{"compound": "amorphous oxide of Ga and Zn in the atomic ratio 5:1", "system": "O atom (bonded to 2 Ga and 1 Zn; 3.76 Å from the defect) at an O vacancy holding one H (charge +1; as H on metal; the missing O was bonded to 3 Ga; nearest metals Ga at 1.8 Å, Ga at 2.1 Å, Ga at 2.9 Å, Ga at 3.1 Å and Ga at 3.7 Å)", "method": "DFT-r2SCAN", "remark": "not checked against measurements; a learned potential made the glass; includes a lasting rearrangement of the glass; without the cell's charged background, about 0.2 eV higher per unit of positive charge; with the core hole its sign may differ", "O 1s binding energy shift in the initial-state approximation, relative to the O mean in the pristine film [eV]": -0.36, "ΔEB(O 1s, initial state) with respect to the same site in the defect-free cell [eV]": -0.07}
{"compound": "a single Hf adatom on Mo(211)", "method": "r²SCAN+rVV10", "remark": "the slab's magnetism may be an artefact", "shortest interatomic distance to Mo at the top of the lowest hopping barrier [angstrom]": 2.56, "saddle-point height over the outermost atom of the clean surface, lowest-energy hopping path [angstrom]": 1.27, "QTAIM (Bader) charge at the saddle point of the lowest-barrier hop [e]": 0.76, "abs(ms) of the adatom from Hirshfeld partitioning, saddle point of the lowest-barrier hop [μB]": 0.03}
{"compound": "β-Si3N4(10-10) with 4.5 NH2 and 4.5 NH per nm², in which F has replaced 1.5 NH2 per nm²", "system": "1.32 nm^2 surface supercell", "method": "r²SCAN+rVV10", "mean Bader charge before modification of surface Si bonded to 1 F of the added atoms [e]": 3.21, "mean QTAIM (Bader) atomic charge of surface Si in the modified surface, 1 added F attached [e]": 3.26, "average initial length of the Si–N back bonds left unbroken by the modification, for surface Si atoms that bond to 1 added F [angstrom]": 1.733, "average backbond length to N after the modification for surface Si bound to 1 of the added F (intact backbonds only) [angstrom]": 1.710}
{"compound": "amorphous HfO2", "system": "reaction Hf-O + H2S → Hf-SH + H-O of one molecule with one Hf-O bond, lowest found in a search over such bonds", "method": "rev-vdW-DF2 on r²SCAN+rVV10 geometries", "remark": "the same calculation in r2SCAN+rVV10 missed its lab check on reaction energies; a learned potential made the glass; the search is unsure in glasses with a metal; the attacked bond doesn't fully break", "energy of reaction from the separated gas molecule and glass, negative when energetically favored [eV]": 0.22}